Simulation summary

[rev-vdW-DF2] MoSi2(110) surface step CH3CHCH2(a) → CH3CHCH(a) + H(a) (tetragonal phase, Mo/Si-terminated): stretched C-H bond length in the TS geometry (bond breaking) = 1.76 Å, magnitude of the imaginary vibrational wavenumber at the saddle point, slab kept rigid = 786 1/cm, transition-state net Bader charge of the adsorbate = -1.62 e, ZPE correction to the forward barrier = -0.14 eV
[r²SCAN+rVV10] SnCl4/fluorinated α-Al2O3(0001) (15.3 bridging F nm⁻²), undissociated, 0.73 molecules/nm²: shortest non-bonded adsorbate Cl to surface F distance = 3.18 Å, largest change in Sn–Cl bond distance upon adsorption = 0.001 Å
[rev-vdW-DF2] pristine (111) facet of Cu, ordered monolayer of the alcohol C4H10O (R-OH → RO* + ½ H2, R = butyl), 5.21 × 10¹⁴ molecules/cm², 2 per cell (remark: not checked against measurements): energy of reaction per attached molecule starting from the unfunctionalised substrate and the gas (negative if downhill) = -0.42 eV, reaction energy per unit area relative to the uncoated surface and gas-phase molecules (negative = favorable) = -2.2 eV/nm², work function of the bare surface = 5.07 eV
[hybrid DFT (HSE06)] oxygen vacancy with 2 incorporated hydrogen atoms near the interface of amorphous HfO2 on amorphous In2O3, depth in a-In2O3 = 2.4 Å, relative to interface 1 (remark: one site in one model; a lower structure may be missing; the passivant doesn't stay bonded at the defect; a nearby site is lower; a lower state of another sort isn't counted; not checked against measurements): E_B (bound if positive) relative to 2 separate interstitial H atoms at 4.9 Å in a-In2O3, for E_F = E_VBM(a-In2O3) = -2.19 eV, binding energy relative to 2 separated H interstitials 4.9 Å deep in amorphous In2O3 (positive for binding), with the Fermi level at the a-In2O3 midgap = -2.19 eV, E_b (positive = bound) vs. 2 isolated interstitial H atoms 4.9 Å into a-In2O3, E_F at the CBM of a-In2O3 = -2.19 eV
[r²SCAN-D4//ωB97X-D3(BJ)] gas-phase dissociation Ga(OEt) → Ga + OEt (remark: not checked against measurements; a structure keeps a stray imaginary mode): dissociation energy at 0 K = 3.92 eV
[r²SCAN+rVV10] bare Ru(0001), reaction Si(OH)(OtBu)3 → Si(OH)(OtBu)2* + OtBu* (Si(OH)(OtBu)3 = tris(tert-butoxy)(hydroxy)silane), 1.01 nm² cell (remark: this method missed its lab check on barriers; crowded by its periodic images): transition-state energy relative to the adsorbed state = 0.34 eV, ΔE_TS (vs. separated reactants) = -1.43 eV
[ωB97M-V/C-PCM//B3LYP-D4 with no outer waters] reaction of [Ga(H2O)6]³⁺ with NH3 in water to yield [Ga(NH3)(H2O)5]³⁺ and H2O (remark: the same calculation in ωB97M-V/SMD missed its lab check): binding constant expressed as log10 K at 25 °C = 9.1
[harmonic transition-state theory on RPBE//rev-vdW-DF2] the reaction AlFI2* → AlFI* + I* on Al/Ir-terminated IrAl(110): decadic logarithm of the forward rate coefficient in s⁻¹ at 200 °C = 11.7, decadic logarithm of the forward rate coefficient in s⁻¹ at 300 °C = 11.8, decadic logarithm of the forward rate coefficient in s⁻¹ at 400 °C = 11.9, lg(k_rev/s⁻¹) at 300 °C, site-normalised, unit coverages = 11.4, reactive sticking coefficient at 300 °C (log10) = 0.0
[HSE06-D3(BJ) on r²SCAN+rVV10 geometries] one Ne atom on free-standing pristine monolayer 1T-HfS2, at the TS for diffusion through the layer (remark: bonds of the sheet break open): calculated HOMO–LUMO gap at the Γ point in a periodic sheet of 48 atoms = 2.23 eV
[r²SCAN-D4/SMD//B3LYP-D4 with no outer waters] the aqueous equilibrium [TiF3(H2O)3] + F⁻ ⇌ [TiF4(H2O)2]⁻ + H2O (remark: the same calculation in ωB97M-V/SMD missed its lab check; the method's mean absolute error on like measurements is 8.8 log units): binding constant expressed as log10 K at 25 °C = 14.8
[rev-vdW-DF2//r²SCAN+rVV10] InMe3 adsorbed on fluorinated bixbyite Y2O3(111), with 3.1 bridging F per nm², undissociated, 0.52 molecules/nm² (remark: not checked against measurements): adsorption energy, defined as E(adsorbate/surface) − E(surface) − E(free adsorbate) = -1.41 eV
[rev-vdW-DF2//r²SCAN+rVV10] otherwise H-passivated Si(001)-2×1 surface with rebonded SB steps, reaction GeH4(g) → GeH3* + H* (dissociative adsorption) at two neighbouring rebonded atoms at a step's foot (bare Si and bare Si), 4.73 nm² simulation cell (remark: r2SCAN+rVV10 missed its lab check on barriers; other bonds change too; the product isn't quite the equation's): activation energy for the back reaction = 1.10 eV
[r²SCAN-D4//ωB97X-D3(BJ)] the gas-phase ion-pair formation e⁻ + GeFCl → GeF⁺ + Cl⁻ + e⁻ (remark: not checked against measurements): E_th (thermochemical, 0 K) = 8.35 eV
[hybrid DFT (HSE06)] wurtzite-structure GaN with 41.7% of its cation sites occupied by Er, fully relaxed Ga28Er20N48 supercell, one special quasi-random structure (remark: not checked against measurements): unit-cell edge length a = 3.450 Å, c = 5.335 Å
[HISS + transition-state theory with a kT/h prefactor] O-vacancy defect near the interface of an amorphous Al2O3 film on amorphous In3GaZn2O8, 2.6 Å into the amorphous In3GaZn2O8 from interface 1, total charge +1, reaction: H in the O vacancy → the vacancy + H on a nearby anion (remark: one path at one site in one model; an end point may not be fully relaxed; more than one step, with one saddle converged; not checked against measurements): log10 of the forward rate constant (s⁻¹) from the ZPE-corrected barrier at 125 °C = -6.7, log10 of the forward rate constant (s⁻¹) from the ZPE-corrected barrier at 400 °C = 1.5
[ωB97M-V/SMD//B3LYP-D4] Si–N bond-breaking reaction between H3PO4 and SiF3-NHSiH3 (silicon nitride in the cluster approximation) under aqueous conditions, associative pathway, 3 additional explicit waters, etchant concentration 1 mol/L (remark: this method missed its lab check; ωB97M-V's Si-N barriers are far below those from measured etch rates): gas-phase electronic contribution to the activation free energy at 25 °C = 60.3 kJ mol⁻¹, continuum solvation contribution to ΔG‡ at 25 °C = 9.4 kJ mol⁻¹, zero-point vibrational energy (ZPVE) contribution to the Gibbs energy of activation at 25 °C = -16.2 kJ mol⁻¹, thermal enthalpy correction to ΔG‡ (excluding ZPE) at 25 °C = 4.8 kJ mol⁻¹, entropy term (-TΔS) of the free energy barrier at 25 °C = -14.4 kJ mol⁻¹
[r²SCAN+rVV10] adsorbed H2 on amorphous InGaZnO4 at an OH coverage of 6.9 groups per nm², undissociated, 0.86 molecules/nm² (remark: one small patch, and a learned potential made the glass; the surface is metastable, as it has a lower form): shortest non-bonded adsorbate H to surface O distance = 2.48 Å, largest-magnitude change in H-H bond length on adsorption (signed) = 0.008 Å
[r²SCAN on r²SCAN+rVV10 geometries] amorphous SiOCN with 11% H (modelled as Si40O40N18C10H14), reaction Si-N + H2 → Si-H + H-N of one molecule with one Si-N bond, lowest found in a search over such bonds (remark: the same calculation in r2SCAN+rVV10 missed its lab check on reaction energies; the glass is a bond-switching model): reaction energy ΔE referenced to the isolated molecule and the bare glass, negative if favorable = -0.17 eV
[transition-state theory on HSE06-D3(BJ)//r²SCAN+rVV10] non-crystalline Si3N4 with 4.3 surface NH2 and 4.3 surface NH per square nanometer, benzenethiol adsorbed, 1.16 nm² periodic slab model (remark: not checked against measurements; one patch of a glass that a learned potential made; the slab has a lower form): Arrhenius activation energy E_a,des for desorption of the intact molecule, T = 250 °C = 0.86 eV, log10 of the rate coefficient for molecular desorption in s⁻¹ at 150 °C = 7.0, log10 of the rate coefficient for molecular desorption in s⁻¹ at 250 °C = 8.9, log10 of the rate coefficient for molecular desorption in s⁻¹ at 350 °C = 10.2, log10 of the rate coefficient for molecular desorption in s⁻¹ at 450 °C = 11.2
[PBEsol on HSE06 geometries] HfZrO4 [Pc], interstitial H (H(i)), polar orthorhombic phase, Hf and Zr in alternate (001) planes, charge 0, spin 1/2, about C1 symmetry, nucleus: Zr with 7 O at 2.03 to 2.29 Å, 3.55 Å from the atom with the most spin (remark: not checked against measurements; this charge is never the stable one): e²qQ/h (⁹¹Zr) = 20.9 MHz
[LC-ωPBE-D3(BJ)/SMD//B3LYP-D4] aqueous cleavage of the Si-Si bond of SiH3-SiH3 (a cluster model of silicon) by water (helped by F⁻), extra explicit waters: 3, etchant: 1 M, mechanism: associative, path: alternative to the lowest found (remark: this method missed its lab check): Gibbs free energy of activation ΔG‡ at 25 °C for the greatest climb from the reactants or any previously reached minimum = 115.6 kJ mol⁻¹
[r²SCAN+rVV10] otherwise bare Si(001)-(2×1), reaction SiH3* → SiH2* + H* (decomposition of an adsorbed fragment; the group's H moves to a surface Si atom that is three or more bonds from its site, and its Si atom bonds to a surface Si atom that is two bonds from its site) at the two atoms of one dimer (Ge-SiH3 and Ge-H), 2.36 nm² simulation cell (remark: not checked against measurements; a bare dimer is flat rather than buckled in some state): Δ_rE = -0.72 eV, reaction energy to the product at the most stable site found = -0.94 eV
[PBEsol + Boltzmann transport with a constant mean free path] LaRu2As2 [I4/mmm], r2SCAN structure (remark: the same calculation in r2SCAN missed its lab check; so anisotropic that a polycrystal's value can lie far from the mean): apparent carrier conc. n_Hall at 295 K (from magnitude of avg. R_H) = 10.5 ×10²² cm⁻³, Hall-effect mobility at 295 K per nm of carrier mean free path = 0.398 cm²/(V s)
[r²SCAN-D4//ωB97X-D3(BJ)] gas-phase dissociative electron attachment e⁻ + Mo(NtBu)Me → MoMe + NtBu⁻ (remark: not checked against measurements): E_th (thermochemical, 0 K) = 3.76 eV
[r²SCAN+rVV10] wurtzite GaN with Mg on 8.33% of the cation sites and Zr on 8.33% of the cation sites, (0001) film at 0% biaxial strain, one quasi-random Ga40Mg4Zr4N48 cell: effective coordination number (ECN) of Ga = 4.0, mean bond length of gallium atoms = 1.950 Å, effective coordination number (ECN) of Mg = 4.0, mean bond length of magnesium atoms = 2.059 Å, effective coordination number (ECN) of Zr = 4.0, mean bond length of zirconium atoms = 2.060 Å
[HSE06 (relaxed in HSE06)] amorphous indium gallium oxide (1:5 In:Ga) with one O replaced by Cl, at an O site with original bond lengths of 1.85 and 1.86 Å (Ga–O) and 2.18 Å (In–O) (remark: a learned potential made the glass; not checked against measurements; one site in one model): O-vacancy filling reaction energy vs. ½Cl2 (q_empty = 0, q_filled = +1, E_F at CBM, favorable below zero) = -1.20 eV, O-vacancy filling reaction energy vs. ½Cl2 (q_empty = +2, q_filled = +1, E_F at CBM, favorable below zero) = -3.03 eV
[DFT (r2SCAN)] single interstitial W atom in a-Ru72B28, largest interstitial voids as initial sites, relaxed, arithmetic mean over sites (remark: a learned potential made the glass): Bader charge of W at rest = 1.01 e, Bader volume of W at rest = 12.9 Å³, m_W at the local minimum = 0.0 Bohr magnetons, minimum interatomic distance to W at its resting site = 2.34 Å
[r²SCAN+rVV10] boron-doped Al0.67Sc0.33N, hexagonal BN-like polymorph with planarity enforced, 16.7% cation-site doping, on a wurtzite-phase (0001) template at -1% epitaxial strain, single quasirandom Al24Sc16B8N48 supercell (remark: not checked against measurements): unit-cell edge length a = 3.186 Å, c = 4.792 Å
[hybrid DFT (HSE06)] Al,Si-codoped polar orthorhombic (Pca2_1) Hf0.5Zr0.5O2 with Al on 12.5% and Si on 6.25% of the cation sites and compensating vacancies on 3.12% of the O sites, σ = 0, Hf13Zr13Al4Si2O62 SQS (one configuration), monodomain, direction 1 = longest axis, direction 3 = +P defined from the fluorite structure (remark: not checked against measurements; the polar phase is strongly distorted): elastic stiffness constant C44 = 65 GPa, elastic stiffness constant C55 = 28 GPa, elastic stiffness constant C66 = 77 GPa
[DFT (r2SCAN)] Mo [Im-3m], Li on Mo's site at the top of the slip by 1/2[11-1] on (112) (remark: not checked against measurements): E_seg at the site nearest the fault plane, negative for binding = -0.554 eV
[ωB97M-V//ωB97X-D3(BJ)] electron-impact fragmentation of ZnBr2 gas into the cation ZnBr⁺ and the atomic anion Br⁻ (remark: not checked against measurements): E_th (thermochemical, 0 K) = 9.19 eV
[hybrid DFT (HSE06)] an O vacancy with 2 N in place of 2 O beside it near the interface of amorphous SiO2 on amorphous InGaZnO4 (model 2), 3.2 Å into the amorphous InGaZnO4 from interface 1 (remark: one site in one model; shallow levels aren't counted; a nearby site is lower; a lower state of another sort isn't counted; the defect moves or rebonds away from this site; includes a wider rearrangement of the stack): lowest-formation-energy charge state with the Fermi level at the valence band edge of amorphous InGaZnO4 = 4 e, equilibrium charge state at E_F = E_C in a-InGaZnO4 = 0.00 e